Calculated properties

Formula; Space group; System; Theory; Remark; Result
clean (0001) facet of Ru; -; "reaction [C6H17N2Si]* + Ta(NMe2)5 → NMe2* + [C6H17N2Si]Ta(NMe2)4* (Ta(NMe2)5 = pentakis(dimethylamido)tantalum) at a full inhibitor layer of bis(dimethylamino)dimethylsilane (bound by SiMe2(NMe2)2 → SiC6H17N2* + ½ H2; 1.9 per nm²), less one molecule per cell,, 1.57 nm² cell, gas at 10 Pa"; transition-state theory on rev-vdW-DF2//r2SCAN+rVV10; "not checked against measurements; a structure isn't fully relaxed; from a constrained structure, not a true saddle; with estimated vibrations"; log k (base 10, k in s⁻¹) for the surface reaction from the adsorbed state at 250 °C -20.1
H-covered Si(110); -; "reaction GeCl4(g) + H* → GeCl3* + HCl(g) (exchange with a surface group; the two bonds swap partners) at a surface Si atom, 1.25 nm² cell"; HSE06-D3(BJ)//r2SCAN+rVV10; its k-points omit Γ, so the gap may be too wide; slab LUMO energy relative to vacuum after the reaction step (any gaseous product removed) -3.75 eV
gas-phase reaction SiH4 → SiH2 + H2; -; -; transition-state theory on PBE0-D3(BJ); "not checked against measurements; the saddle lies below the separated products"; "log10 of the high-pressure-limit rate constant in s⁻¹ at 200 °C -10.5; log10 of the high-pressure-limit rate constant in s⁻¹ at 300 °C -6.1; log10 of the high-pressure-limit rate constant in s⁻¹ at 400 °C -3.0"
LaSi₂; I4₁/amd; 0.2 at.% excess La; r2SCAN + dilute-defect thermodynamics; this method missed its lab check on diffusion in compounds; "Q_eff for basal-plane diffusion via Si vacancies at 300 °C, E_f + Em 0.60 eV; Ea = E_f + Em for diffusion in the ab plane mediated by La antisite-vacancy pairs at 300 °C, effective value 4.17 eV"
the gas-phase dissociative ionization e⁻ + ZrClBr2 → ZrClBr⁺ + Br + 2 e⁻; -; -; ωB97M-V//ωB97X-D3(BJ); not checked against measurements; minimum energy thermochemically required for the reaction at 0 K 11.67 eV
the gas-phase oxidative addition Ir(CH2CHCH2)(CO)3 + H2O → IrH(CH2CHCH2)(OH)(CO)3; -; -; ωB97X-D3(BJ); -; Hirshfeld partial charge on Ir in the reaction product 0.17 e
clean (0001) facet of Co; -; 0.84 nm² cell; r2SCAN+rVV10; -; E_vac − EF 5.11 eV
InGaZnO₄ in the amorphous phase; -; "O atom (bonded to 2 In, 1 Ga and 1 Zn; 2.77 Å from the defect) at an O vacancy holding one H (charge +1; as H on metal; the missing O was bonded to 1 In, 1 Ga and 1 Zn; nearest metals In at 1.9 Å, Ga at 2.3 Å, Zn at 2.4 Å, In at 2.8 Å and In at 3.4 Å)"; r2SCAN; "not checked against measurements; a learned potential made the glass; without the cell's charged background, about 0.2 eV higher per unit of positive charge; with the core hole its sign may differ"; "initial-state O 1s binding energy relative to the average for oxygen in the defect-free film 0.38 eV; O 1s BE shift (initial state only, same atom, defective minus pristine) -0.17 eV"
gaseous SbH2; -; name: antimony dihydride; ωB97X-D3(BJ); -; zero-point vibrational energy 0.303 eV
B1 YBi; -; r2SCAN structure; r2SCAN; without dispersion, so weakly bound layers or chains may lie too far apart; resistivity–mean free path product, constant-λ approximation 80.2 ×10⁻¹⁶ Ω m²
perovskite SrTiO₃ with 1 Al and 1 Nb both substituting for Ti per 4 formula units; -; lowest arrangement found, stress-free, space group P4/m, pseudocubic axes a ≤ b ≤ c; PBEsol; not checked against measurements; "cell length a 3.869 Å; b-axis length 3.869 Å; lattice parameter c 3.915 Å; volume per formula unit 58.60 Å3; average bond angle at anions shared by neighboring octahedra 172.0 deg"
wurtzite-type ZnO with calcium substituted on 8.33% of the cation sites; -; (0001) film at +3% biaxial strain, one quasi-random Zn44Ca4O48 cell; r2SCAN; the same calculation in r2SCAN+rVV10 missed its lab check; "ε∞,⊥ 4.23; ε∞ parallel to c 4.20"
single Nb adatom on freestanding graphene with a six-atom vacancy where one complete ring is removed; -; where it lands; r2SCAN+rVV10; this method missed its lab check; d⊥ from the sheet mid-plane 0.00 Å
clean (110) facet of W; -; "reaction Mo(C6H6)2 → C12H11Mo* + H* (by C-H scission) at a full inhibitor layer of acetic acid (bound by AcOH → C2H3O2* + ½ H2; 7.4 per nm²), less one molecule per cell,, 1.48 nm² cell"; optB88-vdW//r2SCAN+rVV10; "not checked against measurements; a higher saddle may lie on the way; a lower path may exist; a spectator ligand has slipped on or left its metal"; energy barrier with respect to the adsorbed state 4.46 eV
carbon-doped oxide (SiCOH) with one CH3 per Si (amorphous Si₂₂C₂₂O₃₃H₆₆ model); -; reaction Si-O + HBr → Si-Br + H-O of one molecule with one Si-O bond, at one 1.63 Å bond picked as typical, with the attacked Si bonded to 3 O and 1 C, and the leaving O to 2 Si at an angle of 130° to the bond; transition-state theory on r2SCAN+rVV10; "not checked against measurements; the glass is a bond-switching model; rough, as the saddle's unstable mode wasn't resolved; no tunnelling or back reaction"; "common logarithm of the preexponential factor A in s⁻¹ (T = 25 °C, zero-point contribution included) 10.8; intrinsic rate constant at 400 °C with the molecule in place at the bond (log10 of the value in s⁻¹) 0.6; log₁₀ of the pseudo-first-order rate constant per bond in s⁻¹, in equilibrium with gas at 1 bar and 400 °C -4.6; common logarithm of the preexponential factor A in s⁻¹ (T = 400 °C, zero-point contribution included) 11.5; intrinsic rate constant at 900 °C with the molecule in place at the bond (log10 of the value in s⁻¹) 5.5; log₁₀ of the pseudo-first-order rate constant per bond in s⁻¹, in equilibrium with gas at 1 bar and 900 °C -0.4"
a free-standing (001) film of 6 cation layers cut from polar orthorhombic (Pca21) HfO2; -; polar axis c, with 1 H2O taken up on each face and 1 × (H⁺ taken off on the positive face and H⁺ added on the negative face) per 26 Å² cell; r2SCAN+rVV10; "not checked against measurements; sensitive to the arrangement of H"; difference in vacuum energy level, positively poled face minus negatively poled face 1.23 eV